| formula | space group | system | theory | vacuum work function [eV] | experiment |
|---|---|---|---|---|---|
| orthorhombic Zr3P (zirconium phosphide) | Cmcm | (023)-oriented surface | DFT-r2SCAN | 3.77 | - |
| cubic Sc3MgN (scandium magnesium nitride) | Pm-3m | (210)-oriented surface | DFT-r2SCAN | 3.01 | - |
| ZrCo2Si2 | I4/mmm | (103) surface, no spin | DFT-r2SCAN | 4.50 | - |
| tetragonal Er-Os-Ir compound Er2OsIr | P4/mmm | (102)-oriented surface | DFT-r2SCAN | 4.04 | - |
| tetragonal Er-Ta-Ir compound Er2Ta3Ir15 | P4/mmm | (115)-oriented surface | DFT-r2SCAN | 4.74 | - |
| trigonal Hf2TiHg3B4 (hafnium titanium mercury boride) | P-3m1 | (0001)-oriented surface | DFT-PBEsol | 4.36 | - |
| Na3CuTa2Sb2O12 | P42/n | (001) surface | DFT-r2SCAN | 5.63 | - |
| orthorhombic Ta5B6 (tantalum boride) | Cmmm | (010)-oriented surface | DFT-r2SCAN | 4.91 | - |
| tetragonal TiIr5Si (titanium iridium silicide) | P4/mmm | (001)-oriented surface | DFT-r2SCAN | 5.10 | - |
| orthorhombic Zr-Ni-Ru-Be compound ZrNi2RuBe2 | Cmmm | (221)-oriented surface, spin polarisation off | DFT-r2SCAN | 4.34 | - |
| Ti3P | I-4 | (110) surface | DFT-r2SCAN | 3.29 | - |
| NbW9 | R-3m | (11-20) surface | DFT-r2SCAN | 4.76 | - |
| tetragonal HfNi4Be2Si2 (hafnium nickel beryllium silicide) | P4/mmm | (112)-oriented surface, spin polarisation off | DFT-r2SCAN | 4.86 | - |
| tetragonal Er-Mg-Ir compound Er2MgIr3 | P4/mmm | (103)-oriented surface | DFT-r2SCAN | 3.89 | - |
| Ti2Ir5Ga | P4/mmm | (101) surface | DFT-r2SCAN | 4.81 | - |
| hexagonal ZrN (zirconium nitride) | P6_3/mmc | (10-10)-oriented surface | DFT-r2SCAN | 3.11 | ZrN (Fm-3m): work function 3.9 eV |
| monoclinic Tc4N (technetium nitride) | P2/m | (001)-oriented surface | DFT-r2SCAN | 4.82 | - |
| TaNb6W3 | P21/m | (10-1) surface | DFT-r2SCAN | 3.78 | - |
| tetragonal Er-Ir-Pt compound ErIr2Pt | P4/mmm | (221)-oriented surface | DFT-PBEsol | 4.58 | - |
| tetragonal Hf2Ta4N3 (hafnium tantalum nitride) | P4_2/mnm | (211)-oriented surface | DFT-r2SCAN | 3.80 | - |
| tetragonal Hf3P (hafnium phosphide) | I-4 | (150)-oriented surface | DFT-r2SCAN | 3.52 | - |
| orthorhombic Th-Ni-Al compound ThNi4Al | Cmmm | (221)-oriented surface, spin polarisation off | DFT-r2SCAN | 3.85 | - |
| orthorhombic Pt-In-Sn compound Pt4InSn | Pmc2_1 | (130)-oriented surface | DFT-r2SCAN | 4.91 | - |
| MgPd2 | I4/mmm | (103) surface | DFT-r2SCAN | 4.38 | - |